Task: estimate the r²SCAN result for LiGdO2 (P21/c).
Answer: crystal density 7.10 g/cm^3, decomposition energy (negative if stable) -3 meV per atom and cohesive energy Ec 5.89 eV atom⁻¹

Q: What does r2SCAN+rVV10 give for yellow-phase CsSnI3 (Pnma)?
A: The crystal density is 4.84 g/cm^3, the decomposition energy (negative if stable) is -22 meV per atom and the cohesive energy Ec is 2.79 eV atom⁻¹.

Task: estimate the r²SCAN result for SrTa4O11 (Cmmm).
Answer: crystal density 7.47 g/cm^3, decomposition energy (negative if stable) 38 meV per atom and cohesive energy Ec 7.24 eV atom⁻¹

Task: estimate the r2SCAN+rVV10 result for Te6ICl2 (Cm).
Answer: crystal density 5.25 g/cm^3, decomposition energy (negative if stable) 24 meV per atom and cohesive energy Ec 2.35 eV atom⁻¹

As measured, YVO4 (I41/amd) has a density of 4.22 g/cm³ (298 K).
Q: What does r2SCAN+U give for YVO4 (I41/amd)?
A: The crystal density is 4.24 g/cm^3 and the decomposition energy (negative if stable) is -199 meV per atom.

Task: estimate the r²SCAN result for Fe5O8 (F-43m).
Answer: crystal density 4.69 g/cm^3, decomposition energy (negative if stable) 166 meV per atom, cohesive energy Ec 5.00 eV atom⁻¹ and electronic DOS g(EF) 0.12 per eV per atom

Task: estimate the r2SCAN+rVV10 result for KNaPbCl6 (P21).
Answer: crystal density 3.31 g/cm^3, decomposition energy (negative if stable) 19 meV per atom and cohesive energy Ec 2.97 eV atom⁻¹

Task: estimate the PBE result for BaB2Se4 (Cccm).
Answer: crystal density 4.44 g/cm^3 and cohesive energy Ec 4.28 eV atom⁻¹

Q: What does r²SCAN give for NpMoB4 (Cmmm)?
A: The crystal density is 9.75 g/cm^3, the cohesive energy Ec is 6.36 eV atom⁻¹ and the electronic DOS g(EF) is 0.26 per eV per atom.

Q: What does r²SCAN give for NbCo2Pt (I4/mmm)?
A: The crystal density is 12.14 g/cm^3, the decomposition energy (negative if stable) is 119 meV per atom, the cohesive energy Ec is 5.63 eV atom⁻¹ and the electronic DOS g(EF) is 0.53 per eV per atom.

Task: estimate the r²SCAN result for Ba3Ti3O6(BO3)2 (P31m).
Answer: crystal density 4.95 g/cm^3, decomposition energy (negative if stable) 12 meV per atom and cohesive energy Ec 6.55 eV atom⁻¹

Task: estimate the r²SCAN result for L12 ZrRh3 (Pm-3m).
Answer: crystal density 10.95 g/cm^3, decomposition energy (negative if stable) -113 meV per atom, cohesive energy Ec 6.24 eV atom⁻¹ and electronic DOS g(EF) 0.81 per eV per atom

Q: What does r²SCAN give for L21 Co2TiAl?
A: The crystal density is 6.49 g/cm^3, the decomposition energy (negative if stable) is -85 meV per atom, the cohesive energy Ec is 5.04 eV atom⁻¹ and the electronic DOS g(EF) is 0.25 per eV per atom.

Q: What does r²SCAN give for CeUNi2Al (Cmmm)?
A: The crystal density is 9.28 g/cm^3, the cohesive energy Ec is 4.79 eV atom⁻¹ and the electronic DOS g(EF) is 0.978 per eV per atom.

Q: What does r2SCAN+rVV10 give for barium hexafluorozirconate (P63/m)?
A: The crystal density is 3.92 g/cm^3, the decomposition energy (negative if stable) is 122 meV per atom and the cohesive energy Ec is 5.79 eV atom⁻¹.

Q: What does PBE give for La5Ru2Pb (I4/mcm)?
A: The crystal density is 7.77 g/cm^3, the decomposition energy (negative if stable) is -30 meV per atom, the cohesive energy Ec is 5.09 eV atom⁻¹ and the electronic DOS g(EF) is 1.12 per eV per atom.

Q: What does PBE give for calcium monophosphide (P-62m)?
A: The crystal density is 2.44 g/cm^3, the decomposition energy (negative if stable) is -36 meV per atom and the cohesive energy Ec is 3.81 eV atom⁻¹.

Q: What does r2SCAN+rVV10 give for Y2Te2Se (R-3m)?
A: The crystal density is 5.33 g/cm^3, the decomposition energy (negative if stable) is 101 meV per atom and the cohesive energy Ec is 5.03 eV atom⁻¹.

Q: What does r²SCAN give for RbPaS3 (C2/m)?
A: The crystal density is 4.51 g/cm^3, the decomposition energy (negative if stable) is 70 meV per atom and the cohesive energy Ec is 4.92 eV atom⁻¹.

Q: What does PBE give for NdFe4P12 (Im-3)?
A: The crystal density is 5.15 g/cm^3, the decomposition energy (negative if stable) is -10 meV per atom and the electronic DOS g(EF) is 0.39 per eV per atom.

Task: estimate the r2SCAN+U result for TiRuO4 (P21/c).
Answer: crystal density 5.59 g/cm^3

Q: What does r2SCAN+rVV10 give for Cs2PoF6 (Fm-3m)?
A: The crystal density is 5.00 g/cm^3 and the cohesive energy Ec is 3.75 eV atom⁻¹.

Experimentally, Cd(OH)2 (P-3m1) has a density of 4.8 g/cm³ (298 K).
Q: What does r2SCAN+D4 give for cadmium hydroxide (Pmn21)?
A: The crystal density is 5.01 g/cm^3 and the decomposition energy (negative if stable) is 23 meV per atom.

Task: estimate the r²SCAN result for TiMo (Cmmm).
Answer: crystal density 7.50 g/cm^3, cohesive energy Ec 5.23 eV atom⁻¹ and electronic DOS g(EF) 1.35 per eV per atom

Q: What does r²SCAN give for Tl2TeO6 (P312)?
A: The crystal density is 8.68 g/cm^3, the cohesive energy Ec is 3.47 eV atom⁻¹ and the electronic DOS g(EF) is 0.025 per eV per atom.

Task: estimate the r2SCAN+rVV10 result for SrCdI4 (C2/m).
Answer: crystal density 4.83 g/cm^3, decomposition energy (negative if stable) 35 meV per atom and cohesive energy Ec 2.81 eV atom⁻¹

Experiment gives La3InN (Pm-3m) a density of 6.821 g/cm³ (cubic, calculated from X-ray lattice parameter).
Task: estimate the PBE result for antiperovskite La3InN (Pm-3m).
Answer: crystal density 6.67 g/cm^3, cohesive energy Ec 4.93 eV atom⁻¹ and electronic DOS g(EF) 0.52 per eV per atom

Task: estimate the PBE result for lanthanum copper oxytelluride (P4/nmm).
Answer: crystal density 6.94 g/cm^3, decomposition energy (negative if stable) 11 meV per atom and cohesive energy Ec 5.20 eV atom⁻¹

Q: What does r²SCAN give for SrN (C2/m)?
A: The crystal density is 3.95 g/cm^3, the decomposition energy (negative if stable) is -11 meV per atom and the cohesive energy Ec is 3.97 eV atom⁻¹.

Q: What does r²SCAN give for CsCu3O4 (P4/mmm)?
A: The crystal density is 4.46 g/cm^3 and the cohesive energy Ec is 3.88 eV atom⁻¹.

Q: What does r2SCAN+U give for LiCrO3 (Pnma)?
A: The crystal density is 4.12 g/cm^3, the decomposition energy (negative if stable) is 241 meV per atom and the electronic DOS g(EF) is 0.27 per eV per atom.

Task: estimate the r2SCAN+rVV10 result for Co2S7 (P21/m).
Answer: crystal density 3.53 g/cm^3, decomposition energy (negative if stable) -5 meV per atom and cohesive energy Ec 3.84 eV atom⁻¹